First-principles data

Task: estimate the PET-OMat-S (machine-learned potential) result for TiPd2In in P63/mmc.
Answer: volume 17.8 Å³ per atom